Simulation summary

Calculations on CH2CHCH2 on NiAl(110) with mixed Al/Ni termination (supercell area of 0.94 nm²) with rev-vdW-DF2 yield a work function at a coverage of 1.1 per nm² of 4.38 eV, an adsorbate Bader charge, averaged over the adlayer, at 1.1 adsorbates/nm² of -0.70 e, a work function at a coverage of 2.1 per nm² of 4.02 eV, an adsorbate Bader charge, averaged over the adlayer, at 2.1 adsorbates/nm² of -0.58 e, a work function at a coverage of 3.2 per nm² of 3.77 eV and an adsorbate Bader charge, averaged over the adlayer, at 3.2 adsorbates/nm² of -0.56 e. With rev-vdW-DF2, we obtain for atomic B adlayer on Ir(111) (supercell area of 1.03 nm²) (remark: the surface itself rearranges) a work function at a coverage of 21.3 per nm² of 5.32 eV and an adsorbate Bader charge, averaged over the adlayer, at 21.3 adsorbates/nm² of 0.10 e. With r²SCAN, we obtain for a free-standing 0.64 nm thick (100) film of TiN in Fm-3m (3 atomic layers) (remark: this method missed its lab check on elements' work functions) a work function of 2.79 eV. With RPBE on rescaled r2SCAN geometries, we obtain for a free-standing 1.41 nm thick (110) film of CuAl2 in I4/mcm (13 atomic layers, both faces Al-terminated and cut 1.35 Å above the next Al layer) (remark: this method missed its lab check on elements' work functions) a work function of 4.26 eV. Calculations on a single Ni adatom on suspended graphene containing a H-passivated divacancy, one H on each of its 4 edge atoms (adsorption site, 74-atom periodic sheet) with r2SCAN+rVV10 yield a work function on the adatom side of the sheet of 3.94 eV. Calculations on a free-standing 0.71 nm thick (111) film of Al3Sc in Pm-3m (3 atomic layers, with 3.5 N atoms/nm² adsorbed in an ordered layer on the top face) with r²SCAN (remark: this method missed its lab check on elements' work functions) yield an average work function of the top and bottom surfaces of 4.50 eV. With rev-vdW-DF2, we obtain for an OH adsorbate layer on Si-terminated IrSi(011), indexed with b < a < c (supercell area of 1.57 nm²) (remark: the surface itself rearranges; at best metastable in rev-vdW-DF2; may be far too high, as forms that rebuild the surface were set aside; the thin slab's top layer has slid) a work function at a coverage of 15.9 per nm² of 4.43 eV and an adsorbate Bader charge, averaged over the adlayer, at 15.9 adsorbates/nm² of -0.73 e. With r²SCAN, we obtain for an unsupported (010) film with a thickness of 1.08 nm, made of PtSi (platinum silicide) in Pnma, no. 62 (thickness of 6 atomic planes) (remark: this method missed its lab check on elements' work functions) a work function of 4.99 eV. Calculations on an unsupported (100) film with a thickness of 1.9 nm, made of RuSi (ruthenium monosilicide) in Pm-3m, no. 221 (13 atomic planes thick, silicon outermost on each side) with RPBE on rescaled r2SCAN geometries (remark: this method missed its lab check on elements' work functions) yield a work function of 5.27 eV. Calculations on a free-standing [0001] nanowire (d = 0.99 nm) of Ru (ruthenium metal) in P63/mmc, no. 194 (24 atoms per period) with RPBE on rescaled r2SCAN geometries (remark: this method missed its lab check on elements' work functions) yield a work function of 4.28 eV. Calculations on pseudomorphic Zn on bare MgO(100) (3 monolayers) with r2SCAN+rVV10 yield a work function Φ of 4.39 eV, a shortest interfacial bond length to substrate O of 2.34 Å, a mean Bader charge per first-layer atom of -0.03 e and an unsigned Hirshfeld spin moment per atom in the outermost layer of 0.00 Bohr magnetons. Calculations on Br-covered Al(110) at a coverage of 4.4 Br atoms/nm², starting from the clean surface (0.90 nm² supercell) with r2SCAN+rVV10 (remark: this method missed its lab check on level shifts) yield a work function Φ of 5.00 eV and a work-function difference, modified minus unmodified surface of 0.82 eV. With r2SCAN+rVV10, we obtain for Ir lattice-matched in-plane to an Mo(110) substrate (2-monolayer film) a work function Φ of 5.63 eV, a shortest interfacial bond length to substrate Mo of 2.67 Å, a mean Bader charge per first-layer atom of -0.30 e, an unsigned Hirshfeld spin moment per atom in the outermost layer of 0.48 Bohr magnetons and a d-band center of the topmost atomic layer (EF = 0) of -2.09 eV. With PBEsol on rescaled r2SCAN geometries, we obtain for an unsupported (001) film with a thickness of 0.78 nm, made of WSi2 (tungsten disilicide) in I4/mmm, no. 139 (6 atomic layers, Si termination top and bottom, bulk-truncated d12(Si–W) = 1.29 Å) (remark: this method missed its lab check on elements' work functions) a work function of 4.54 eV. With r2SCAN+rVV10, we obtain for Re lattice-matched in-plane to an Ir(111) substrate (1 ML) a work function Φ of 5.62 eV, a shortest interfacial bond length to substrate Ir of 2.62 Å, a mean Bader charge per first-layer atom of 0.21 e, an unsigned Hirshfeld spin moment per atom in the outermost layer of 0.00 Bohr magnetons and a d-band center of the topmost atomic layer (EF = 0) of -1.09 eV. With rev-vdW-DF2, we obtain for a C5H5 adsorbate layer on IrAl(110) terminated by both Al and Ir (supercell area of 1.79 nm²) (remark: lies above a mixture of thinner and denser layers in rev-vdW-DF2) a work function at a coverage of 3.4 per nm² of 3.78 eV and an adsorbate Bader charge, averaged over the adlayer, at 3.4 adsorbates/nm² of -0.78 e.